Simulation summary

HSE06-D3(BJ)//r2SCAN+rVV10 with a ωB97M-V cluster correction run on single-silanol-terminated (101) surface of α-cristobalite SiO2 with a hydroxyl density of 4.9 nm⁻², etch step (*O)SnF3 + HCl(g) → *OH + SnClF3(g) (HCl breaking the last Sn-O back bond; once the site has reacted with 2 HF; Sn in place of the reacting Si atom; the site also has a dative bond to *OH), 1.63 nm² supercell (remark: r2SCAN+rVV10 missed its lab check on barriers; the products lie above the transition state; the saddle covers only part of the step) finished: activation barrier (from the adsorbed state) = 0.89 eV, transition-state energy (relative to the separated reactants) = 0.52 eV, overall barrier (largest rise from any state to a later one, desorption included) = 1.16 eV